First-principles data

Compound  Space group  System  Theory  Result
Ag2ZnGa intermetallic  Imm2  -  r2SCAN, with independent particles  film extinction coefficient at 193 nm 1.57; film refractive index at 193 nm 0.87
lanthanum rhodium oxide La3RhO6  P2_1/c  temperature: 300  Boltzmann equation in r2SCAN  lattice thermal conductivity (κxx + κyy + κzz)/3 at room temperature in r2SCAN 1.98 W/(m K); smallest principal value of the lattice thermal conductivity tensor at room temperature from the Boltzmann transport equation with r²SCAN 1.96 W/(m K); lattice thermal conductivity anisotropy ratio κ_max/κ_min at room temperature (BTE, r2SCAN) 1.02; mean fractional phonon linewidth at room temperature from r²SCAN Boltzmann transport calculations 3.58 %; relative coherence contribution to the lattice thermal conductivity at room temperature (BTE, r2SCAN) 31.03 %
C4H6N10  P21/c  -  HSE06 hybrid DFT  theoretical min. direct gap 5.39 eV; density ρ 1.27 g/cm³; formation energy with respect to competing phases 126 meV/atom
Mg2ZnAs2  P3m1  -  a fit to the RPA's screening (on r2SCAN's bands)  screening parameter μ 1.20 Å⁻¹